Computed values

DFT-HSE06 gives manganese incorporated on the nickel sublattice (MnNi) (site 2 of 3) in tetragonal Hf2PdNi3Al2 intermetallic (P-4m2) (1 of 12 replaced) an energy of substitution of 2.01 eV. mBJ predicts that orthorhombic Ag2 Ca1 S4 Si1 (I222) has a harmonic average of the effective mass of holes over crystal directions of 0.481 m0 and a median optical excitation energy of 6.863 eV.